DFT results

r2SCAN+rVV10 run on amorphous SiO2 with 2.1 OSiMe3 and 2.1 OH per nm², etch step (*O)3Si(OSi(CH3)3) + HCl(g) → (*O)2SiCl(OSi(CH3)3) + *OH (HCl breaking the Si-O back bond), at the Si that starts bonded to O at 1.59, O at 1.61, O at 1.65 and O at 1.65 Å, whose 1.65 Å bond breaks, 1.45 nm² cell (remark: one patch of a glass that a learned potential made; one site of one small amorphous model) finished: Si-Cl distance at the transition state (a bond that the reaction forms) = 2.43 Å, O-H distance at the transition state (a bond that the reaction forms) = 1.00 Å, scissile Cl–H bond length in the transition structure = 1.96 Å, scissile Si–O bond length in the transition structure = 2.00 Å
r2SCAN+rVV10 run on H-capped silicon (100)-(2×1) surface, one H on each atom of the dimers, reaction Si-H* + MoO2Cl2 → Si-Cl* + MoHO2Cl, supercell area of 1.18 nm² finished: Si–Cl separation at the saddle point for the bond that forms = 2.41 Å, Mo–H separation at the saddle point for the bond that forms = 1.82 Å, d_TS(Si–H) of the bond cleaved in the reaction = 1.78 Å, d_TS(Mo–Cl) of the bond cleaved in the reaction = 2.48 Å, lower bound on the imaginary frequency of the transition state = 69 1/cm, ZPE correction to the transition-state energy, relative to the separated reactants = -0.01 eV